DFT results

Q: What does r2SCAN give for Cs2TlCuF6 (Fm-3m)?
A: The net magnetization is 0.0 μB per atom.

Task: estimate the r2SCAN+rVV10 result for monoclinic NaBa2CuThSe5 (Cm).
Answer: net magnetization 0.0 μB per atom